{"compound": "MoSi2", "space_group": "I4/mmm", "system": "Ag on Si's site", "method": "LAK + defect scattering theory", "remark": "not checked against measurements; only the initial slope, as a whole at.% may add far less; may not be converged with the cell's size", "orientationally averaged specific residual resistivity (dilute limit) [μΩ cm per at.%]": 163}
{"compound": "Ni2Al3", "space_group": "P-3m1, trigonal", "system": "off-center substitutional F at the Al site, Al site with multiplicity 1 and Wyckoff letter a", "method": "PBEsol + defect scattering theory", "remark": "not checked against measurements", "orientationally averaged specific residual resistivity (dilute limit) [μΩ cm per at.%]": 23.9}